With r²SCAN+rVV10, we obtain for H2O adsorbed on a full inhibitor layer of octylphosphonic acid (bound by OctPO3H2 + OH* → PC8H17O3* + H* + H2O; 5.0 per nm²) on a-HfO2 with a surface OH coverage of 6.7 per nm² (in-plane cell area 1.19 nm²) (remark: one patch of a glass that a learned potential made) a shortest distance from the molecule's H to the surface's O of 1.87 Å and a net Bader charge of the adsorbed molecule of -0.02 e.